DFT results

We ran r2SCAN+rVV10 on SmBiMoO5 (C2/m) and found that its mass density is 7.86 g/cc and its E_compound − E_competing phases is 108 meV/atom.
When VSi2P4 (R3m) is calculated with r2SCAN meta-GGA, the mass density is 2.86 g/cc, the E_compound − E_competing phases is 45 meV/atom and the atomisation energy per atom is 4.28 eV/atom.
We ran r2SCAN meta-GGA on Zn3Mo2N4 (R-3m) and found that its mass density is 7.23 g/cc, its E_compound − E_competing phases is 98 meV/atom, its atomisation energy per atom is 4.16 eV/atom and its DOS at the Fermi level is 0.14 per eV per atom.
We ran r2SCAN meta-GGA on Hf2Mn4Al3C3 (Cmcm) and found that its mass density is 7.69 g/cc, its E_compound − E_competing phases is 103 meV/atom, its atomisation energy per atom is 5.37 eV/atom and its DOS at the Fermi level is 0.36 per eV per atom.
When Ti2Mn4AlSi (P4/mmm) is calculated with r2SCAN meta-GGA, the mass density is 5.75 g/cc, the E_compound − E_competing phases is 61 meV/atom, the atomisation energy per atom is 4.16 eV/atom and the DOS at the Fermi level is 0.66 per eV per atom.
When LaMn2Al2 (I4/mmm) is calculated with r2SCAN meta-GGA, the mass density is 4.76 g/cc, the atomisation energy per atom is 3.80 eV/atom and the DOS at the Fermi level is 0.514 per eV per atom.
We ran r2SCAN meta-GGA on TiGe3N5 (P2_1/m) and found that its mass density is 5.08 g/cc, its E_compound − E_competing phases is 106 meV/atom, its atomisation energy per atom is 4.93 eV/atom and its DOS at the Fermi level is 0.09 per eV per atom.
When Na3MoO5 (I4/mmm) is calculated with r2SCAN+rVV10, the mass density is 3.14 g/cc, the E_compound − E_competing phases is 53 meV/atom and the atomisation energy per atom is 4.62 eV/atom.
When Ti3Cu3Sb4 (P-3m1) is calculated with r2SCAN+rVV10, the mass density is 7.21 g/cc, the E_compound − E_competing phases is 133 meV/atom, the atomisation energy per atom is 4.07 eV/atom and the DOS at the Fermi level is 0.32 per eV per atom.
When FePd2Se2 (Ibam) is calculated with DFT (PBEsol), the mass density is 9.24 g/cc, the E_compound − E_competing phases is -17 meV/atom and the DOS at the Fermi level is 0.30 per eV per atom.
We ran r2SCAN+rVV10 on InBS3 (P6_1) and found that its mass density is 3.86 g/cc, its E_compound − E_competing phases is 11 meV/atom and its atomisation energy per atom is 4.25 eV/atom.
When LaCo2As3 (Pmmn) is calculated with r2SCAN+rVV10, the mass density is 7.61 g/cc, the E_compound − E_competing phases is 99 meV/atom, the atomisation energy per atom is 4.56 eV/atom and the DOS at the Fermi level is 0.43 per eV per atom.